First-principles data

A Zn atom (bonded to 4 O at 1.92 to 2.05 Å) in non-crystalline Ga-Zn oxide of metal composition Ga:Zn = 1:1 (no defects, quench #6) was studied in HSE06 on r2SCAN geometries (remark: such values missed their lab check; a learned potential made the glass), where its ⁶⁷Zn C_Q equals 14.2 MHz.

A Zn atom (bonded to 4 O at 1.91 to 2.04 Å) in amorphous In-Ga-Zn oxide (In:Ga:Zn = 2:1:2) (defect-free, quenched sample 5) was studied in HSE06 on r2SCAN geometries (remark: such values missed their lab check; a learned potential made the glass), where its ⁶⁷Zn C_Q equals 16.4 MHz.

Within HSE06 on r2SCAN geometries, a Zn atom (bonded to 4 O; 3.26 Å from the defect) at an O vacancy holding two H (charge 0; as two H on metals; the missing O was bonded to 1 Ga and 3 Zn; nearest metals Ga at 1.8 Å, Zn at 2.1 Å, Zn at 2.2 Å, Zn at 3.1 Å and Zn at 3.2 Å) in non-crystalline Ga-Zn oxide of metal composition Ga:Zn = 1:2 (remark: such values missed their lab check; a learned potential made the glass; includes a lasting rearrangement of the glass) is found to have a ⁶⁷Zn C_Q of 24.6 MHz.

Within HSE06 on r2SCAN geometries, a Zn atom (bonded to 4 O at 1.98 to 2.07 Å) in amorphous In-Zn oxide (In:Zn = 1:5) (defect-free, quenched sample 6) (remark: such values missed their lab check; a learned potential made the glass) is found to have a ⁶⁷Zn C_Q of 20.2 MHz.

A Zn atom (bonded to 3 O and 1 H; to 4 O without the defect; 1.80 Å from the defect) at an O vacancy holding two H (charge +2; as one H on metal and a hydroxyl; the missing O was bonded to 4 Zn; nearest metals Zn at 1.9 Å, Zn at 1.9 Å, Zn at 2.1 Å, Zn at 3.2 Å and Zn at 3.4 Å) in non-crystalline In-Zn oxide of metal composition In:Zn = 1:3 was studied in DFT-r2SCAN (remark: such values missed their lab check; a learned potential made the glass), where its ⁶⁷Zn C_Q equals -18.8 MHz and its quadrupolar asymmetry equals 0.62.

Within DFT-r2SCAN, a Zn atom (bonded to 4 O at 1.89 to 2.10 Å) in non-crystalline In-Zn oxide of metal composition In:Zn = 2:1 (no defects, quench #6) (remark: such values missed their lab check; a learned potential made the glass) is found to have a ⁶⁷Zn C_Q of -26.1 MHz and a quadrupolar asymmetry of 0.77.

A Zn atom (bonded to 3 O and 1 H; to 4 O without the defect; 1.71 Å from the defect) (the lower in coupling of 2 such) at an O vacancy holding two H (charge 0; as two H on metals; the missing O was bonded to 1 Ga and 3 Zn; nearest metals Ga at 1.8 Å, Zn at 2.0 Å, Zn at 2.7 Å, Zn at 2.8 Å and Zn at 3.1 Å) in non-crystalline Ga-Zn oxide of metal composition Ga:Zn = 1:5 was studied in HSE06 on r2SCAN geometries (remark: such values missed their lab check; a learned potential made the glass), where its ⁶⁷Zn C_Q equals -14.3 MHz.

Within LAK on r2SCAN geometries, a Zn atom (bonded to 4 O; 2.86 Å from the defect) at an O vacancy (charge +2; the missing O was bonded to 4 Zn; nearest metals Zn at 1.9 Å, Zn at 2.2 Å, Zn at 2.4 Å, Zn at 2.7 Å and Zn at 2.9 Å) in In-Ga-Zn oxide (amorphous, 1:1:2 metal atomic ratio) (remark: such values missed their lab check; a learned potential made the glass) is found to have a ⁶⁷Zn C_Q of 21.4 MHz.

Within HSE06 on r2SCAN geometries, a Zn atom (bonded to 4 O at 1.88 to 2.23 Å) in amorphous In-Ga-Zn oxide (In:Ga:Zn = 2:1:3) (defect-free, quenched sample 4) (remark: such values missed their lab check; a learned potential made the glass) is found to have a ⁶⁷Zn C_Q of 28.9 MHz.

Within HSE06 on r2SCAN geometries, a Zn atom (bonded to 5 O; to 6 O without the defect; 3.83 Å from the defect) at an O vacancy holding one H (charge +1; as H on metal; the missing O was bonded to 2 Ga and 2 Zn; nearest metals Ga at 2.2 Å, Zn at 2.4 Å, Ga at 2.4 Å, Zn at 2.6 Å and Ga at 3.5 Å) in non-crystalline Ga-Zn oxide of metal composition Ga:Zn = 2:1 (remark: such values missed their lab check; a learned potential made the glass) is found to have a ⁶⁷Zn C_Q of 20.4 MHz.

Within HSE06 on r2SCAN geometries, a Zn atom (with a share of the trapped electrons; neighbours O at 1.90, 1.93, 1.96 and 2.20 Å; nearest metal Zn at 2.92 Å; 2.23 Å from the defect) at an O vacancy (charge 0; the missing O was bonded to 2 In and 2 Zn; nearest metals Zn at 2.1 Å, Zn at 2.2 Å, In at 2.3 Å, In at 2.6 Å and Zn at 3.3 Å) in non-crystalline In-Zn oxide of metal composition In:Zn = 1:2 (remark: such values missed their lab check; a learned potential made the glass) is found to have a ⁶⁷Zn C_Q of 33.3 MHz and a quadrupolar asymmetry of 0.27.

Within LAK on r2SCAN geometries, a Zn atom (bonded to 4 O; 3.41 Å from the defect) at an O vacancy (charge +2; the missing O was bonded to 3 In and 1 Ga; nearest metals In at 2.4 Å, In at 2.5 Å, Ga at 2.6 Å, In at 2.8 Å and Zn at 3.4 Å) in In-Ga-Zn oxide (amorphous, 5:1:6 metal atomic ratio) (remark: such values missed their lab check; a learned potential made the glass) is found to have a ⁶⁷Zn C_Q of 17.3 MHz.